Our DFT code (PBEsol) gives Al2O3: α-Al2O3 with 1 N added and 3 O removed, in charge state +1, structure 20fed7 an energy relative to the starting structure of -0.32 eV.
r2SCAN+rVV10 gives KCuO [I4/mmm] a magnetic moment per atom of 0.0 μB per atom.
G0W0 from r2SCAN gives ScInSeBr₂ [Pnma] a calculated G0W0 band gap of 2.84 eV.
r2SCAN gives PrAuSi [P6₃/mmc] a crystallographic density D_x of 8.94 g/cm³, an energy above the convex hull of competing phases of -25 meV/atom and a DOS at E_F of 0.49 per eV per atom.
r2SCAN predicts that DyPdTl [P6̄2m] has an E_form of -0.7 eV/atom.
VASP (PBE-TS) predicts that STF-type GeO2 at 395 K and 8 bar (10% SF6 in N2) has a selectivity of 561.
HSE06 gives ZnTe a calculated band-gap energy of 2.3 eV. In experiments on it, the band gap is 2.25 eV (sphalerite, at Γ).
r2SCAN gives CsLiMoO₄ [I4̄] a magnetic moment per atom of 0.0 μB per atom.
VASP (PBE, half hole) predicts that H3CO–Si–CH2–Si–H dimers at +1.5% strain has an O 1s XPS peak shift of -0.11 eV and a Si 2p binding energy shift of the left atom of 1.12 eV.
r2SCAN+rVV10 predicts that InSbO₄ [I4₁md] has a crystallographic density D_x of 6.83 g/cm³ and a cohesive energy E_c of 4.56 eV/atom. Measurements on InSbO4 (tetragonal, P42/mnm) find a density of 6.89 g/cm³ (calculated from lattice parameters).
r2SCAN+rVV10 predicts that Cs₂Cu₄O₃ [C2/m] has a magnetic moment per atom of 0.0 μB per atom.
r2SCAN gives V5Si3 [P63/mcm] (remark: the magnetic order is undecided) a magnetic moment per atom of 0.2 μB per atom.
r2SCAN+rVV10 predicts that Mg₂RuH₆ [Fm3̄m] has a crystallographic density D_x of 3.62 g/cm³, an energy above the convex hull of competing phases of -103 meV/atom and a cohesive energy E_c of 3.11 eV/atom.
r2SCAN predicts that RbCu₅S₃ [P1] (without spin polarization) has a calculated minimum direct band gap of 0.22 eV.
ΔSCF with r2SCAN gives hBN co-doped with C (B sites (0,1), (1,2) and N sites (0,1), (1,2)), O (N site (-1,1)) and Be (B site (-1,1)) at (+1, 0)% applied strain a ΔE (ground state → triplet) of 2.61 eV.
r2SCAN+rVV10 gives the (0001) surface of Rh2Pb3 [P-3m1] an electron work function of 4.2 eV.
r2SCAN+D4 predicts that the (100) surface of MoS3Cl [C2] has a surface energy per unit area of 0.3 J m-2.
r2SCAN gives AcRuSi [P4/nmm] a magnetic moment per atom of 0.0 μB per atom.
r2SCAN+rVV10 predicts that Ba₂ZnPN [C2/m] has an E_form of -0.9 eV/atom.
r2SCAN predicts that NdThP3Se [P2/m] has an E_form of -1.5 eV/atom.
r2SCAN gives BaCO₃ [R3m] an electronic contribution to the dielectric constant from r2SCAN of 2.78.
effective-mass theory with HSE06 parameters and dopant level predicts that GaP:Mg ([Mg] = 4×10¹⁶ cm⁻³, ε = −0.4%) (remark: the next with an even envelope) has a splitting ΔE to the next level of 16.0 meV.
r2SCAN+rVV10 predicts that Li3BO3 [P63/m] has a magnetic moment per atom of 0.0 μB per atom.
B3LYP-D3(BJ) energies with OrbMol vibrations in transition-state theory and a hole-coating simulation predicts that (Me2N)2SiH2 (T = 150 °C) has a decimal logarithm of the fractional coverage on the more slowly coated surface of -7.75.
r2SCAN predicts that a (010) slab of ZrTiSi₃Sb [Cmcm] (remark: on (010), nearest to Sb) has an activation barrier E_a for dissociative adsorption of H₂(g) calculated with the r2SCAN functional of 0.99 eV, a DFT-r2SCAN transition-state energy for bond cleavage in H₂ of 0.99 eV and an energy of dissociatively adsorbed H₂ with adjacent fragments, using the r²SCAN functional of 0.08 eV.
r2SCAN+rVV10 predicts that NaTaTe₂ [P6₃/mmc] has a minimum eigenvalue of the hole effective-mass tensor of 0.51 m_0, a hole effective mass in the heaviest direction of 0.89 m_0, a density of states effective mass of holes m_dh of 1.41 m_0, an energy separation to the next band at the valence band maximum of 0.90 eV, a minimum energy spacing between the highest and second-highest valence bands near the band edge of 0.00 eV and a depth of the highest opposite-spin valence state below the valence band maximum of 0.00 eV.
r2SCAN gives the (110) surface of Pd9P [Cm] a surface energy per unit area of 1.6 J m-2.
r2SCAN+rVV10 predicts that a (001) slab of Hf₂Ag [I4/mmm] (another termination) has a surface energy per unit area of 1.8 J m-2.
r2SCAN gives LaOI [P4/nmm] an electronic contribution to the dielectric constant from r2SCAN of 4.43.
r2SCAN gives Sr₂BiGaO₆ [P2₁/c] an atomic volume of 13 A^3/atom.
PBE predicts that the (100) surface of Th3Sn2 [P4/mbm] has a surface energy per unit area of 1.2 J m-2.
r2SCAN+rVV10 predicts that a (114) slab of CuReO₄ [I4̄] (remark: perhaps lowered by a distortion) has a surface energy per unit area of 0.5 J m-2.